formula; case; functional; remark; C_Q (e²qQ/h) of ¹⁷O [MHz]; asymmetry parameter of the nuclear quadrupole interaction
In-Ga-Zn oxide (amorphous, 2:3:1 metal atomic ratio); "O atom (bonded to 2 In and 1 Ga; 3.39 Å from the defect) at an O vacancy (charge +2; the missing O was bonded to 1 In and 2 Ga; nearest metals In at 1.9 Å, Ga at 2.5 Å, Ga at 2.6 Å, Ga at 3.0 Å and Ga at 3.3 Å)"; DFT-r2SCAN; "such values missed their lab check; a learned potential made the glass"; 5.69; 0.23
amorphous Ga-Zn oxide (Ga:Zn = 5:1); "O atom (of a hydroxyl; neighbours Ga at 1.88 Å (which has 5 O), Ga at 2.07 Å (5 O); H at 0.989 Å; 0.99 Å from the defect) at interstitial H (charge -1; as a hydroxyl; nearest metals Ga at 2.3 Å, Ga at 2.6 Å, Ga at 2.7 Å, Zn at 3.0 Å and Ga at 3.2 Å)"; LAK on r2SCAN geometries; "such values missed their lab check; a learned potential made the glass; metals trap two of the electrons; includes a lasting rearrangement of the glass; the sign means little, as η is near 1"; -4.84; 0.87
amorphous In-Ga oxide (In:Ga = 1:2); "O atom (bonded to 2 In and 2 Ga; 3.88 Å from the defect) at interstitial H (charge -1; as a hydroxyl; nearest metals Ga at 2.5 Å, In at 2.7 Å, Ga at 3.1 Å, In at 3.2 Å and Ga at 3.2 Å)"; DFT-r2SCAN; "such values missed their lab check; a learned potential made the glass; the structure isn't a minimum in HSE06; metals trap two of the electrons, and in HSE06 such forms are almost never as stable as charge +1; includes a lasting rearrangement of the glass"; -2.04; 0.45